DFT results

Σ9 (221) symmetric tilt grain boundary about the [1-10] axis in CsCl-type NiAl with Co in place of Al, solute coverage 4.06 atoms/nm² by PBEsol (remark: a lower structure may exist) -> Co solute magnetic moment 1.21 Bohr magnetons